CGaNbTi [P6̄m2] / DFT-r2SCAN / N(E) within ~0.4 eV of EF 0.307 states/eV per atom
Ba₈IrSr₆ [R3̄], neutral interstitial C, supercell of 30 atoms / DFT-r2SCAN / N(E) within ~0.4 eV of EF 1.138 states/eV per atom
Zr5Al2Sb [Fmmm] / DFT (LDA) / N(E) within ~0.4 eV of EF 1.160 states/eV per atom
HfMo₂N₄Ti [C2/m], neutral Hf-on-Ti antisite, supercell of 32 atoms / DFT-HSE06 / N(E) within ~0.4 eV of EF 0.297 states/eV per atom
AgAuPdSn₂ [P3m1] / DFT-r2SCAN / N(E) within ~0.4 eV of EF 0.317 states/eV per atom
mitrofanovite Pt3Te4 [R-3m], Ir substituting for Pt (next to 3 Pt and 3 Te), 8.33% Ir / DFT-r2SCAN / N(E) within ~0.4 eV of EF 0.333 states/eV per atom
TiNb3MoNi [I4/mmm] / r2SCAN+rVV10 / N(E) within ~0.4 eV of EF 0.914 states/eV per atom
Hf₃Si₂ [P4/mbm], substitutional Co on the Si site, sublattice concentration 1/12 / r2SCAN+rVV10 / N(E) within ~0.4 eV of EF 0.667 states/eV per atom
Fe3Si [Fm-3m] / DFT-r2SCAN / N(E) within ~0.4 eV of EF 0.734 states/eV per atom / DOS spin polarization near EF -42.21 % / maximum site-projected spin moment 2.658 Bohr magnetons [experimental value: ordered moment 2.3 μB (D03, for Fe, B site, approximate, neutron diffraction)]
Ag₅Cu₃ [Cm], neutral Ag vacancy defect (site 2 of 4), supercell of 32 atoms / r2SCAN+rVV10 / N(E) within ~0.4 eV of EF 0.272 states/eV per atom
Hf₃Te₂ [I4/mmm], substitutional S on the Te site, with 5.56% sulfur / rVV10 / N(E) within ~0.4 eV of EF 0.612 states/eV per atom
Hf₂NbSi₈Ti [Pm] / r2SCAN+SOC / N(E) within ~0.4 eV of EF 0.338 states/eV per atom